First-principles data

aqueous cleavage of the Si-O bond of Si(OH)2-O in the ring Si(OH)2O(Si(OH)2O) (a cluster model of strained SiO2) by H3PO4, with 3 extra explicit water molecules and 1 M etchant, via an associative route
functional: ωB97M-V/SMD//B3LYP-D4
remark: this method missed its lab check; in ωB97M-V/SMD it lies below a neighboring minimum, so is no barrier from that side; a structure keeps a stray imaginary mode
Gibbs free energy of the first transition state (Si-O bond formation) relative to the separated reactants at 25 °C: 19.1 kJ/mol